First-principles data

r²SCAN gives Hf₂Co₁₇ (space group R3̄m, No. 166) a field gradient Vzz (Hf) of 13.7 ×10²¹ V/m², a field gradient's asymmetry (Hf) of 0.00, a quadrupole coupling size (Hf) of 1115 MHz and a highest NQR line (Hf) of 239 MHz. r²SCAN predicts that NbIrAuZn (space group P4mm) has a mean interband ε2 from 800 to 2500 nm of 33. r²SCAN gives Mn₁₃Fe₃ (space group Amm2, No. 38) an elastic constant (C11) of 126 GPa, an elastic constant (C12) of 73.1 GPa, an elastic constant (C13) of 77.5 GPa, an elastic constant (C22) of 169 GPa, an elastic constant (C23) of 16.3 GPa and an elastic constant (C33) of 169 GPa. r²SCAN predicts that BaCdAsF (space group P4/nmm) has a hole mass (in the ab plane) of 0.37 m_e. r2SCAN+SOC gives C₁₂H₉FOS₂ (space group P2₁, No. 4) a r2SCAN gap with the coupling of 2.43 eV. r²SCAN predicts that Hf₃Zr₂ (space group Cmcm, No. 63) has a permittivity at 633 nm (ε1) of 1.7 and a permittivity at 633 nm (ε2) of 27. r²SCAN predicts that Cs₂Sb₂O₅ (space group P1, No. 1) has a hole mass (at 9° from b) of 4.4 m_e, a hole mass (at 21° from the normal to the bc plane) of 12 m_e and a hole mass (at 21° from [1−11]) of 18 m_e. HSE06 gives C₅H₄INO (space group Pna2₁, No. 33) a theoretical least direct gap of 4.32 eV, a theoretical band gap with spin-orbit coupling of 4.26 eV and a theoretical least direct gap with spin-orbit coupling of 4.29 eV. r2SCAN+U+rVV10 predicts that MgCo2Mn4O12 (space group C2) has an electron mass within layers of 1.9 m_e, an electron density of states mass of 2.4 m_e, an effective density of conduction states at 300 K of 9e+19 per cm³, a distance to the next conduction band of its spin of 0.02 eV, a distance to the conduction bottom of the other spin of 0.61 eV and a hole mass of 4.7 m_e. r2SCAN+rVV10 shifted to the HSE06 gap predicts that Na₄La₃CeS₈ (space group R3̄m, No. 166) has a refractive index at long wavelengths of 2.06, an electronic permittivity of 4.26, a refractive index at 589 nm of 2.12, a birefringence at long wavelengths of 0.100, a birefringence at 589 nm of 0.112 and a Abbe number of 26. r2SCAN+U shifted to the HSE06 gap gives MgAl₄VO₈ (space group R3m, No. 160) a refractive index at long wavelengths of 1.76, an electronic permittivity of 3.09, a refractive index at 589 nm of 1.78, a birefringence at long wavelengths of 0.025, a birefringence at 589 nm of 0.029 and an onset of direct absorption at 1 per μm of 4.90 eV. HSE06 predicts that K₂ScPuTe₄ (space group P2/m, No. 10) has a theoretical band gap of 1.68 eV. r²SCAN predicts that Sc2TiPt3 (space group Immm) (remark: metallic, and in good metals electrons carry most of the heat) has a bulk over shear modulus of 2.93, a longitudinal sound speed of 4.46 km/s, a transverse sound speed of 2.16 km/s, a mean sound speed of 2.43 km/s, a Debye temperature of 278 K and a minimum lattice thermal conductivity of 0.72 W/(m K). r²SCAN gives UAs (space group R-3m) a mean Bader charge (U) of 1.60 e and a mean Bader charge (As) of -1.60 e. r2SCAN+rVV10 gives RbTlS (space group P3m1) a mean Bader charge (Rb) of 0.76 e, a mean Bader charge (Tl) of 0.34 e and a mean Bader charge (S) of -1.10 e. r²SCAN gives Y₃MgAu₄ (space group R3̄m, No. 166) a wavelength (dip in reflectance) of 410 nm and a reflectance (dip in reflectance) of 33 %. r²SCAN predicts that Sc₆AlSn₂ (space group P6̄2m, No. 189) has a unscreened plasma energy of free electrons of 1.83 eV, a least unscreened plasma energy over polarisations of 1.36 eV, a lowest plasmon of 13.86 eV, a plasmonic quality −ε1/ε2 at 633 nm of 0.12, a sunlight absorbed by an opaque piece of 51 % and a daylight through a 10 nm film of 31 %. r²SCAN gives Ni₃Pd₄Cu₂ (space group C2/m, No. 12) a field gradient Vzz (Cu) of -1.44 ×10²¹ V/m², a field gradient's asymmetry (Cu) of 0.19, a quadrupole coupling size (Cu) of 7.67 MHz and a highest NQR line (Cu) of 3.86 MHz. r2SCAN+rVV10 predicts that Ca₂ZnBi₂ (space group Cmc2₁, No. 36) has a theoretical band gap of 0.24 eV. r²SCAN predicts that La₅Fe₂Ag (space group I4/mcm, No. 140) has a mean Bader charge (La) of 0.85 e, a mean Bader charge (Fe) of -1.34 e and a mean Bader charge (Ag) of -1.56 e. r²SCAN gives Nb2V3Mo3 (space group Immm) a reflectance (450 nm) of 58 %, a reflectance (550 nm) of 63 %, a reflectance (633 nm) of 63 % and a reflectance (650 nm) of 63 %. r²SCAN gives ZrV₂B₆ (space group P6/mmm, No. 191) a field gradient Vzz (Zr) of 1.94 ×10²¹ V/m², a field gradient's asymmetry (Zr) of 0.04, a quadrupole coupling size (Zr) of 8.26 MHz, a highest NQR line (Zr) of 2.48 MHz, a field gradient Vzz (V) of 1.57 ×10²¹ V/m² and a field gradient's asymmetry (V) of 0.31. r2SCAN+rVV10 predicts that LaPuBr6 (space group R-3) has an electron density of states mass of 7.0 m_e, an effective density of conduction states at 300 K of 4.6e+20 per cm³, a distance to the next conduction band of its spin of 0.00 eV, a distance to the conduction bottom of the other spin of 1.56 eV, a hole density of states mass of 23 m_e and an effective density of valence states at 300 K of 2.7e+21 per cm³. r2SCAN+rVV10 gives Cs₂CaMgBi₂ (space group P4̄m2, No. 115) a theoretical band gap of 1.10 eV.